At the ωB97M-V/C-PCM//B3LYP-D4 level, the aqueous cleavage of the Si-O bond of SiF3-OSi(OH)3 (a cluster model of SiO2) by HF (2 further explicit waters, etchant at 1 mol/L, an alternative to the lowest path found, associative path) (remark: this method missed its lab check) shows a ΔG‡(25 °C, largest rise from reactants or any earlier minimum) of 56.0 kJ/mol.
According to ωB97M-V/SMD//B3LYP-D4, the aqueous cleavage of the Si-Si bond of SiH(OSiH3)2-SiH3 (a cluster model of silicon's native oxide) by HF2⁻ with NH4⁺ (3 further explicit waters, etchant at 1 mol/L, its parts already together, associative path) (remark: this method missed its lab check; B3LYP-D4 and ωB97M-V disagree, so the saddle may be misplaced) has a ΔG‡(25 °C, largest rise from reactants or any earlier minimum) of 72.9 kJ/mol and a log10(k_Eyring/s⁻¹) per bond at 25 °C with 1 mol/L pre-associated etchant of 0.0.
At the ωB97M-V/SMD//B3LYP-D4 level, Sn(OH)3–OSn(OH)3 + H3O⁺(aq) (Sn–O acid hydrolysis, SnO2 cluster model) (hydrolysis reaction, 4 additional explicit waters, etchant concentration 1 mol/L) (remark: this method missed its lab check; the metal has fewer neighbors than in many solids, so may react far more easily than its film; the metal may hold too few waters; ωB97M-V's barriers on metals are below measured ones; forms with a further bridge, which can be much lower, were left out) shows a ΔG‡(25 °C, largest rise from reactants or any earlier minimum) of 51.1 kJ/mol and a log10 of the Eyring rate constant per bond (s⁻¹) at 25 °C and 1 M etchant of 3.8.
At the ωB97M-V/SMD//B3LYP-D4 level, the aqueous oxidation of the Si-H bond of SiH(CH3)2-H (a cluster model of hydrogen-rich SiC or SiCO) by peracetic acid (3 additional explicit water molecules, 1 M etchant, single-step oxidation) (remark: this method missed its lab check; B3LYP-D4 and ωB97M-V disagree, so the saddle may be misplaced; probably too high, as this functional overestimates saddles with a long O-O bond) shows a ΔG‡(25 °C, largest rise from reactants or any earlier minimum) of 136.7 kJ/mol, a log10 of the Eyring rate constant per bond (s⁻¹) at 25 °C and 1 M etchant of -11.2 and a base-10 logarithm of the second-order rate constant per bond in L/(mol·s) from the Eyring equation at 25 °C and infinite dilution of -11.2.